First-principles data

With r2SCAN+rVV10, we obtain for the band of the umbrella of GeH3 bonded to Si (2 modes per cell) at the reacting site after the step Ge2H6(g) → GeH3* + GeH3* (at the two atoms of one dimer (bare Si and bare Si)) on otherwise H-covered Si0.5Ge0.5(001)-2×1 (2.5 nm² cell) (remark: not checked against measurements; the product may have lower forms) an IR intensity per cell from the dynamic dipole normal to the surface of 160 km/mol.
With r2SCAN+rVV10 on rescaled rev-vdW-DF2 geometries, we obtain for inward diffusion of N at the Sc-terminated ScSi(010) surface (axes c < a < b, 1.7 N atoms/nm², from its most stable site on the surface to that up to 2.15 Å deep) (remark: not checked against measurements; run without spin, though it may be magnetic) an overall energy barrier without zero-point correction of 1.67 eV.
Calculations on gaseous GaMe(OH2) (name: aqua(methyl)gallium) with binary-encounter-Bethe (BEB) theory on G0W0 levels//ωB97X-D3(BJ) (remark: not checked against measurements) yield a Maxwellian EII rate coefficient at kT_e = 2 eV of 9e-16 m³/s, a Maxwellian EII rate coefficient at kT_e = 3 eV of 4.5e-15 m³/s, a Maxwellian EII rate coefficient at kT_e = 5 eV of 2e-14 m³/s and a Maxwellian EII rate coefficient at kT_e = 10 eV of 8.2e-14 m³/s.
With rev-vdW-DF2, we obtain for the reaction Hf(CH3)2Cp2* → Hf(cyclo[CCHCHCHCH])(CH3)2(Cp)* + H* on Si-terminated HfSi(210) (axes b < c < a) (remark: this method missed its lab check) a barrier height from the adsorbed reactant to the transition state of 0.98 eV and a TS energy vs. gas-phase reactant of -0.29 eV.
With DFT-PBEsol, we obtain for the band of the Si-O stretch of OH bonded to Hf and Si (one mode per cell) at the reacting site before the step O-HfCl3* + H2O2 → O-HfCl2(OOH)* + HCl (earlier: HfCl4 binds at O-H and loses Cl as HCl) on hydroxylated α-cristobalite SiO₂(101) (single silanols, 4.9 OH/nm²) (cell area 1.6 nm²) (remark: not checked against measurements; less sure, as it couples to atoms that were held; rough, from few k-points) an IR band intensity per simulation cell (sum over both field directions parallel to the surface) of 490 km/mol.
With LAK on r2SCAN geometries, we obtain for an O atom (bonded to 1 Ga and 2 Zn; 3.34 Å from the defect) at an O vacancy holding one H (charge -1; as H on metal; the missing O was bonded to 3 Ga; nearest metals Ga at 1.7 Å, Ga at 1.8 Å, Ga at 2.2 Å, Zn at 2.9 Å and Ga at 3.1 Å) in amorphous Ga-Zn mixed oxide with a molar Ga-to-Zn ratio of 2:1 (remark: such values missed their lab check; a learned potential made the glass; metals trap two of the electrons) a NQCC C_Q for ¹⁷O of 5.18 MHz.
Calculations on an O atom (bonded to 3 In; 3.46 Å from the defect) at interstitial H (charge -1; as a hydroxyl; nearest metals Zn at 2.3 Å, Zn at 2.6 Å, In at 2.7 Å, In at 2.7 Å and In at 3.0 Å) in amorphous In-Zn mixed oxide with a molar In-to-Zn ratio of 5:1 with DFT-r2SCAN (remark: such values missed their lab check; a learned potential made the glass; it may ionize in a larger cell; metals trap two of the electrons, and in HSE06 such forms are almost never as stable as charge +1; includes a lasting rearrangement of the glass) yield a NQCC C_Q for ¹⁷O of 5.53 MHz and an asymmetry η_Q of the quadrupole coupling tensor of 0.28.
Calculations on an O atom (neighbours Ga at 1.83 Å (which has 4 O), Zn at 1.87 Å (4 O), Zn at 1.91 Å (4 O)) in amorphous Ga-Zn mixed oxide with a molar Ga-to-Zn ratio of 1:1 (defect-free quenched configuration #3, spectral broadening 1 eV, measured ZnO peak used as the energy calibration standard) with LAK with a full core hole on r2SCAN geometries (remark: such values missed their lab check; a learned potential made the glass) yield a photon energy at which the O K-edge absorption cross section first reaches 0.25 Mb of 532.24 eV, a centroid energy of the O K-edge absorption spectrum between 528 and 548 eV of 538.59 eV, an O K-edge XAS peak position (1st of 3 peaks) of 533.8 eV, a position of the 2nd of 3 oxygen K-edge absorption peaks of 541.1 eV and an E_peak (O K-edge absorption, peak 3 of 3) of 545.5 eV.
Calculations on an O atom (bonded to 1 Ga and 2 Zn at 1.82 to 1.99 Å) (the higher in coupling of 2 such) in amorphous mixed oxide of indium, gallium and zinc in the atomic proportions 1:3:2 (melt-quench model no. 6, without defects) with HSE06 on r2SCAN geometries (remark: such values missed their lab check; a learned potential made the glass) yield a NQCC C_Q for ¹⁷O of 4.53 MHz.
With DFT (LDA), we obtain for polar Pca2₁ ZrO₂ containing Zn on 3.12% of cation sites together with compensating O-site vacancies on 1.56% of O sites (ε = -2% (biaxial), (001) film, Zr₃₁ZnO₆₃ SQS supercell, uniform P reversal, spacer and polar layers trading places) (remark: the same calculation in r2SCAN+rVV10 missed its lab check; real films switch at far lower fields) a homogeneous-switching coercive field from the path's steepest slope, forward of 10.9 MV/cm and a backward intrinsic coercive field (maximum-slope estimate from the switching path) of 8.6 MV/cm.
With harmonic transition-state theory on RPBE//rev-vdW-DF2, we obtain for the reaction SiH3CH3* → CH3* + SiH3* on Si-terminated PtSi(011) (axes b < a < c) precovered with 17.7 Pt per nm² (surface cell area 1.58 nm²) (remark: an adsorbed state may be short-lived; it may split as it lands; only an estimate, as no saddle converged; the reactant is unbound in this method, so this means little) a log₁₀ of the forward rate constant k_f (s⁻¹) at 200 °C of 1.4, a log₁₀ of the forward rate constant k_f (s⁻¹) at 300 °C of 3.1 and a log₁₀ of the forward rate constant k_f (s⁻¹) at 400 °C of 4.3.
Calculations on a defect pair of a Ca dopant on an Al site and a Zr dopant on an Al site in wurtzite aluminium nitride (charge -1, spin 1/2, about Cs symmetry, nucleus: Al with 4 N at 1.84 to 1.90 Å, 3.21 Å from the atom with the most spin, mean of 2 alike) with PBEsol on HSE06 geometries (remark: the sign means little, as η is near 1) yield a ²⁷Al quadrupolar coupling constant of 2.14 MHz.
With RPBE on rescaled rev-vdW-DF2 geometries, we obtain for hydrogen in-diffusion at the stepped Rh(211) surface (9.9 H/nm² adlayer (7/cell), weakest-bound atom, subsurface ≤ 2.15 Å deep → 2.15–4.3 Å deep, most stable site of each range, rest on the surface) (remark: not checked against measurements) an overall energy barrier without zero-point correction of 0.44 eV.
With DD-RSH-CAM, we obtain for Sb on P's site in Ga3AlP4 in P-43m (an ordered alloy) an only stable charge state of 0.00 e.
Calculations on a Hg dopant on a Ti site in rutile (titanium(IV) oxide) (spin state with total moment 0 μB for defect charge 0 and 1 μB for defect charge -1, metastable form of the defect at charge 0) with HISS (remark: one charge is never the lowest (negative U); depends on the cell's size; the host also self-traps holes; such barriers missed their lab check, and real ones can be far lower) yield a classical thermal barrier for hole capture from the 1D configuration-coordinate model, starting charge state -1 of 0.00 eV and a Marcus barrier height for hole trapping at the defect with charge -1 of 0.00 eV.
Calculations on a defect pair of a B dopant on a Ga site and a Cu dopant on a Ga site in zinc-blende gallium monoarsenide in F4̄3m (charge -2, Cs symmetry, atom: the defect's B, with 4 As as neighbours) with DFT-r2SCAN yield a highest local vibrational mode (LVM) frequency with only this atom allowed to move of 498 1/cm, a middle principal Einstein frequency of the atom with the rest of the lattice held fixed of 463 1/cm and an Einstein-oscillator wavenumber ν̃_E for one atom vibrating along its axis of smallest force constant in an otherwise rigid lattice of 453 1/cm.
With r2SCAN ΔSCF on r2SCAN+rVV10 geometries, we obtain for an O atom (in C5HF6O2; bonded to C, and to Y of the surface; one of 2 alike) of reacted hexafluoroacetylacetone (enol) (split into C5HF6O2 (on Y) and H (on O)) on fluorinated bixbyite Y₂O₃(111) surface (3.1 bridging F/nm²) (θ = 0.52 nm⁻²) (remark: not checked against measurements; other products may be lower) an initial-state part of the O 1s shift (relative to O bonded to C in gaseous Hhfac) of -0.64 eV.
Calculations on a 6-atom Sn cluster on monolayer h-BN (unreacted with the surface) with r2SCAN+rVV10 (remark: this method missed its lab check) yield an energy difference between heaped or upright and flat-lying structures (former minus latter) of -1.40 eV.
Calculations on a Ga atom (bonded to 4 O; 3.31 Å from the defect) at interstitial H (charge -1; as H on metal; nearest metals Ga at 1.5 Å, Zn at 2.0 Å, Ga at 3.0 Å, Ga at 3.3 Å and Ga at 3.3 Å) in amorphous Ga-Zn mixed oxide with a molar Ga-to-Zn ratio of 5:1 with LAK on r2SCAN geometries (remark: such values missed their lab check; a learned potential made the glass; usually not the lowest form at this charge; includes a lasting rearrangement of the glass) yield a C_Q(⁷¹Ga) of -16.8 MHz.
With DD-PBE0 on HSE06 geometries, we obtain for In on Hf's site next to Ta on Hf's site in monoclinic HfO2 in P21/c (charge +1, spin 1/2, about C1 symmetry, nucleus: Ta with 7 O at 1.93 to 2.25 Å, part of the defect, 3.71 Å from the atom with the most spin) (remark: transition-metal guests' couplings missed their lab check; the PAW potential made test molecules' isotropic parts too large; the isotropic part lacks core polarization) a ¹⁸¹Ta isotropic hyperfine constant a of -2.12 MHz.
Calculations on the initially bare (110) surface of rutile SnO₂ after exchanging 1.6 oxygen atoms per square nanometer for 2 fluorine atoms apiece (1.29 nm² surface cell) with r2SCAN+rVV10 (remark: sensitive to the slab's thickness) yield a number of cleaved back bonds in the supercell of 0.
Calculations on the gas-phase abstraction Ru(acac)2(CO)2 + OH → Ru(CH3C(O)CHC(CH2)O)(acac)(CO)2 + H2O (acac: acetylacetonate) with ωB97M-V//ωB97X-D3(BJ) (remark: this method missed its lab check on transition metals' reaction enthalpies) yield a ΔH of reaction at 298 K of -93.3 kJ mol⁻¹, a ΔG of reaction at 100 °C and 1 bar of -96.3 kJ mol⁻¹, a ΔG of reaction at 200 °C and 1 bar of -97.4 kJ mol⁻¹, a ΔG of reaction at 300 °C and 1 bar of -98.7 kJ mol⁻¹ and a ΔG of reaction at 400 °C and 1 bar of -100.0 kJ mol⁻¹.
With DD-RSH-CAM, we obtain for a Na dopant on a Zn site in ordered Mg₀.₂₅Zn₀.₇₅Se in P4̄3m (chemically ordered alloy) (remark: a lower state may be missing; a charge may not be stable; this method missed its lab check) a transition level ε(+/0) measured from the VBM of 0.35 eV, a transition level ε(+/0) measured down from the CBM of 3.03 eV, a transition level ε(0/-) measured from the VBM of 0.51 eV and a transition level ε(0/-) measured down from the CBM of 2.87 eV.
With rev-vdW-DF2, we obtain for diffusion of the interstitial N in bulk tetragonal MoSi2 (remark: the same calculation in r2SCAN missed its lab check) a migration energy of 1.03 eV.
Calculations on gaseous SiF2(NiPr2) (name: (diisopropylamido)difluorosilicon) with r2SCAN-D4//ωB97X-D3(BJ) (remark: not checked against measurements; the ion is at best metastable) yield an IE_ad of 6.79 eV.
Calculations on an O atom (bonded to 3 Ga and 1 Zn; 2.94 Å from the defect) at an O vacancy holding one H (charge +1; as H on metal; the missing O was bonded to 1 In and 3 Ga; nearest metals Ga at 1.9 Å, Ga at 2.1 Å, Ga at 2.5 Å, In at 2.5 Å and Ga at 3.2 Å) in amorphous In-Ga-Zn oxide (In:Ga:Zn = 1:4:1) with DFT-r2SCAN (remark: such values missed their lab check; a learned potential made the glass) yield a NQCC C_Q for ¹⁷O of 3.17 MHz and an asymmetry η_Q of the quadrupole coupling tensor of 0.39.
Calculations on the O interstitial in HfB₂ (hafnium diboride) in P6/mmm (in equilibrium with H₂O and H₂ at 1 bar each, compound phases excluded) with DFT-r2SCAN (remark: not checked against measurements) yield a log10 of the oxygen solubility (atoms per host atom) at 100 °C of -59.1, a log10 of the oxygen solubility (atoms per host atom) at 400 °C of -33.8 and a log10 of the oxygen solubility (atoms per host atom) at 800 °C of -22.0.
Calculations on Si₃Ge in the P-4m2 structure with 3.12% substitution of Ge by In (3.8×10²⁰ cm⁻³) (ordered-alloy model without spin-orbit coupling, periodic arrangement of neutral dopant atoms, undoped bulk r2SCAN cell dimensions) with TASK on r2SCAN geometries (remark: not checked against measurements) yield a shift caused by doping in the lowest of the levels split from the top of the valence band of -0.475 eV, a spectral weight of the lowest VBM-derived level of 14 %, a shift of the second-lowest VBM sublevel (doped − undoped) of 0.134 eV and a spectral weight of the second-lowest sublevel of the split valence band edge of 85 %.
With DFT-r2SCAN, we obtain for a C dangling bond back-bonded to three Si atoms near the interface of SiO₂ on the polar faces of 4H-SiC (model 4) (0.7 Å into the 4H-SiC from interface 2, the C face, (000-1), of 4H-SiC against SiO2, total charge 0, reaction: C• + H2 → C-H + H) (remark: one path at one site in one model; the same calculation in HSE06 missed its lab check) an activation barrier in the forward direction of 0.41 eV, an energy of the transition state relative to the final state of 0.24 eV and a ΔE = E_final − E_initial of 0.17 eV.
With DFT-r2SCAN, we obtain for an In atom (bonded to 6 O; to 5 O without the defect; 3.58 Å from the defect) at interstitial H (charge -1; as a hydroxyl; nearest metals In at 2.4 Å, Zn at 2.5 Å, Zn at 2.5 Å, In at 2.6 Å and Zn at 3.4 Å) in amorphous In-Zn oxide (In:Zn = 1:2) (remark: such values missed their lab check, which had only other elements; a learned potential made the glass; it may ionize in a larger cell; metals trap two of the electrons, and in HSE06 such forms are almost never as stable as charge +1) a ¹¹⁵In C_Q of -298 MHz and an asymmetry η_Q of the quadrupole coupling tensor of 0.60.
With HSE06 on r2SCAN geometries, we obtain for F-43m ZnSe with [Cl_Se] = 1.4×10²¹ cm⁻³ (6.25% of Se sites) (periodic charge-neutral doping, pristine r2SCAN lattice constants, SOC not included) (remark: not checked against measurements) a free electrons per dopant of 1 and a computed forbidden energy gap of the dopant-free host of 2.377 eV.
Calculations on aqueous-phase rupture of the Ge–Si linkage in GeH(SiH₃)₂-SiH₃, a cluster mimicking SiGe, by HF₂⁻ in the presence of NH₄⁺ (direct mechanism with no adduct intermediate, 3 additional explicit waters, preformed etchant complex at 1 mol/L) with PBE0-D3(BJ)/SMD//B3LYP-D4 (remark: this method missed its lab check; the change with temperature is unreliable; ωB97M-V's barriers for Ge and SiGe are far above those from measured etch rates) yield a log10 of the Eyring rate constant per bond (s⁻¹) at 80 °C and 1 M preassociated etchant of -15.1.